{"formula": "SnSi4C5", "sg": "P3m1", "case": "Bi substituting for Sn, 1 in 4", "xc": "DFT (PBE)", "substitution energy [eV]": 2.93}